{"compound": "rhombohedral InGaPAs", "space_group": "R3m", "method": "HSE06", "calculated Eg (direct) [eV]": 0.757}
{"compound": "tetragonal ZrFeNiSi2", "space_group": "I-4m2", "method": "optPBE-vdW", "B0 [GPa]": 173}
{"compound": "monoclinic MgCd2PbSSe3", "space_group": "Pm", "method": "LDA", "remark": "doubtful", "hole effective mass (harmonic mean over directions) [m_e]": 0.530}
{"compound": "Al3BN2As2", "space_group": "P3m1", "method": "PBEsol", "C33 [GPa]": 257.0, "C44 [GPa]": 44.09, "isotropic Poisson ratio (VRH)": 0.287, "polycrystalline P-wave velocity [km/s]": 7.092, "vt (polycrystal) [km/s]": 3.877, "ΘD (elastic) [K]": 534.6}